Formula & Symmetry & System & Method & Remark & Result \\
\hline
Pd3Pt4Zn & C2/m & - & r2SCAN & - & bulk modulus 221 GPa \\
Sn11CdBa4O16 & #6 & - & r²SCAN, without spin-orbit coupling, at 300 K & - & density-of-states mass of the electrons 2.78 mₑ; density-of-states mass of the holes 1.30 mₑ \\
PdAl2 & Fm-3m & - & r2SCAN & with most of the surface rearranged & elongation of the equilibrium shape 1; flatness of the equilibrium shape 1; mean surface energy of the equilibrium shape 1.17 J/m²; formation energy of a 5 nm particle -0.474 eV per atom; sphericity of the equilibrium shape 0.95; share of the equilibrium shape on {100} 0.0 % \\
Nb8Co8PbSr15O48 & #216 & (111) surface plane, spin-unpolarized & r²SCAN+U & - & surface energy 1.74 J/m2 \\
Ti2PbO6 & #60 & neutral vacancy on the O sublattice (V_O) & r2SCAN & - & change of the net moment by a vacancy 0.00 μB \\
Hf3Se2 & #194 & - & r2SCAN & - & volume 20.2 Å³/atom \\
ordered SrHf0.75Ti0.25O3 & #2 & - & HSE06 & - & computed band gap 4.33 eV \\
Sn2Ag3Ge3P6 & #217 & Cu at an interstitial site (Cu_i) & the study of a defect (r²SCAN, against HSE06's band edges) & - & defect's formation energy in mid-gap, under the growth that favours it 1.39 eV; interstitial's formation energy in mid-gap, from its element 1.06 eV \\
Fe2Mn5 & #15 & - & r2SCAN & - & bulk modulus 92 GPa \\
PbCuHo & #194 & - & r2SCAN & - & volume 22.1 Å³/atom \\
MgZn3S4 & P-43m & - & the study of doping limits (r²SCAN+rVV10, against HSE06's band edges) & - & n-type doping limit below the conduction-band bottom 0.20 eV; p-type doping limit above the valence-band top -0.09 eV; lower doping limit -0.09 eV \\
Os & P63/mmc & (0001) surface & r²SCAN+rVV10 & - & surface energy 3.68 J/m2 \\
Mg2Ni3P & R-3m & (11-23) surface, no spin & r²SCAN+rVV10 & - & work function 4.15 eV \\
Ca24Co5InO36 & P-3 & - & r²SCAN+U & - & formation energy -2.68 eV/atom \\
NbIr31 & Pm-3m & no spin & r2SCAN & - & formation energy -0.06 eV/atom \\
cubic Laves phase Ir2Th & - & - & r2SCAN & - & shear modulus 81 GPa; Young's modulus 215 GPa \\